{"formula": "Ga3PdLa", "sg": "I4mm", "xc": "MACE-MPA-0 (machine-learned potential)", "bulk modulus B [GPa]": 76}
{"formula": "ordered Rb0.5K0.5ZnSb", "sg": "P-3m1", "xc": "PET-OMat-S (machine-learned potential)", "G_Hill [GPa]": 17.35, "aggregate Young's modulus Y (VRH) [GPa]": 41.48, "C11 [GPa]": 71.97, "C12 [GPa]": 16.11, "C13 [GPa]": 4.47, "C33 [GPa]": 31.05}